Simulation summary

According to DFT-r2SCAN, Sr₃(BO₃)As (space group P6₃/mmc, No. 194) has a G-modulus of 41 GPa and a Young's modulus of 100 GPa. At the DFT-r2SCAN level, Mg8CoAl15O32 (space group R-3m) shows a G-modulus of 106 GPa and a Young's modulus of 270 GPa. At the DFT-r2SCAN level, Sc₂Ge₂O₇ (space group Fd3̄m, No. 227) shows a G-modulus of 137 GPa and a Young's modulus of 344 GPa. At the DFT-r2SCAN level, double perovskite Sr₂CoTeO₆ shows a G-modulus of 56 GPa and a Young's modulus of 148 GPa. At the r2SCAN+U level, Ba₇La₁₆Cu₄Pt₄SnO₄₀ (space group P1, No. 1) shows a G-modulus of 50 GPa and a Young's modulus of 132 GPa. According to DFT-r2SCAN, YZrSn (space group P4/nmm, No. 129) has a G-modulus of 39 GPa and a Young's modulus of 99 GPa. At the r2SCAN+rVV10 level, GeSiTe3 (space group P21/c) shows a G-modulus of 8 GPa and a Young's modulus of 22 GPa. According to r2SCAN+rVV10, V₂AlN (space group P6₃/mmc, No. 194) has a G-modulus of 135 GPa and a Young's modulus of 321 GPa.